Calculated properties

Compound; Case; Functional; Remark; Result
dried amorphous SiO2, with strained, exposed Si and 1.4 free OH per nm²; "C atom (bonded to H, 2 C and N; one of 2 alike) of intact adsorbed SiH3(NiPr2), coverage 0.69 per nm²"; HSE06 ΔSCF on r2SCAN+rVV10 geometries; "not checked against measurements; one small patch, and a learned potential made the glass; the surface is metastable, as it has a lower form; at best metastable, as a reacted form is lower"; core-level C 1s binding-energy shift (relative to C bonded to H, N and 2 C in gaseous SiH3(NiPr2)) 0.60 eV
bare NiSi(010), in the setting Pnma, whose b is the shortest axis; C atom (bonded to 2 H, C and Al, and to Ni of the surface) of intact adsorbed AlEt3, coverage 0.89 per nm²; RPBE ΔSCF on r2SCAN+rVV10 geometries; "not checked against measurements; the thin slab distorts; the surface is metastable, as it has a lower form; at best metastable, as a reacted form is lower"; core-level C 1s binding-energy shift (relative to C bonded to 2 H, C and Al in gaseous AlEt3, after adding the adsorbate-free surface's work function) -1.06 eV
clean Mo(110); C atom (bonded to F and 2 C, and to Mo of the surface) of intact adsorbed hexafluorobutadiene, adsorbed at an areal density of 0.89/nm²; r2SCAN ΔSCF on r2SCAN+rVV10 geometries; "not checked against measurements; at best metastable, as a reacted form is lower"; "core-level C 1s binding-energy shift (relative to C bonded to 2 C and F in gaseous C4F6, after adding the adsorbate-free surface's work function) -3.55 eV; initial-state part of the C 1s shift (relative to C bonded to 2 C and F in gaseous C4F6, after adding the adsorbate-free surface's work function) -0.14 eV; final-state (screening) part of the C 1s shift (relative to C bonded to 2 C and F in gaseous C4F6, after adding the adsorbate-free surface's work function) -3.41 eV"
amorphous Al2O3 with 7.2 OH per nm²; "C atom (in C2F3O2; bonded to 3 F and C) of reacted CF3COOH (split into C2F3O2 (on Al) and H (on O)), coverage 0.90 per nm²"; r2SCAN ΔSCF on r2SCAN+rVV10 geometries; "not checked against measurements; one small patch, and a learned potential made the glass; the surface is metastable, as it has a lower form; other products may be lower"; "ΔBE(C 1s) vs. C bonded to 3 F and C in CF3COOH(g) -1.38 eV; C 1s chemical shift in the initial-state approximation, referenced to carbon bonded to 3 F and one C in the free CF3COOH molecule -0.50 eV; final-state contribution to the C 1s core-level shift relative to C bonded to 3 F and C in gas-phase CF3COOH -0.88 eV"
β-Si3N4(0001) with 6.0 NH2 and 6.0 NH per nm²; "C atom (in C12H30HfN3; bonded to 3 H and C; one of 6 alike) of the adsorbed product of the step N-H* + Hf(NEt2)4 → N-Hf(NEt2)3* + HNEt2, coverage 0.67 per nm²"; PBEsol ΔSCF on r2SCAN+rVV10 geometries; "not checked against measurements; the product may have lower forms"; core-level C 1s binding-energy shift (relative to C bonded to 3 H and C in gaseous Hf(NEt2)4) -1.08 eV
clean W(110); "C atom (in C4H9S; bonded to 2 H, C and S) of reacted BuSH (split into C4H9S (on W) and H (on W)), adsorbed at an areal density of 0.88/nm²"; r2SCAN ΔSCF on r2SCAN+rVV10 geometries; "not checked against measurements; other products may be lower"; "core-level C 1s binding-energy shift (relative to C bonded to 2 H, C and S in gaseous BuSH, after adding the adsorbate-free surface's work function) -1.44 eV; initial-state part of the C 1s shift (relative to C bonded to 2 H, C and S in gaseous BuSH, after adding the adsorbate-free surface's work function) 1.49 eV; final-state (screening) part of the C 1s shift (relative to C bonded to 2 H, C and S in gaseous BuSH, after adding the adsorbate-free surface's work function) -2.93 eV"
clean Si(100)-p(2×2) with buckled dimers; "C atom (in C2H6N; bonded to 3 H and N; one of 2 alike) of reacted SiH3(NMe2) (split into SiH3 (on Si) and C2H6N (on Si)), adsorbed at an areal density of 0.85/nm²"; HSE06 ΔSCF on r2SCAN+rVV10 geometries; "not checked against measurements; other products may be lower"; core-level C 1s binding-energy shift (relative to C bonded to 3 H and N in gaseous SiH3(NMe2)) -1.02 eV
a-HfO2 with OH coverage of 6.7 nm⁻²; "C atom (bonded to 3 H and In; one of 3 alike) of intact adsorbed InMe3, adsorbed at an areal density of 0.84/nm²"; r2SCAN ΔSCF on r2SCAN+rVV10 geometries; "not checked against measurements; one small patch, and a learned potential made the glass"; "C 1s binding energy shift with respect to C bound to 3 H and one In in gaseous trimethylindium -2.08 eV; initial-state part of the C 1s shift (relative to C bonded to 3 H and In in gaseous InMe3) -0.95 eV; final-state (screening) part of the C 1s shift (relative to C bonded to 3 H and In in gaseous InMe3) -1.13 eV"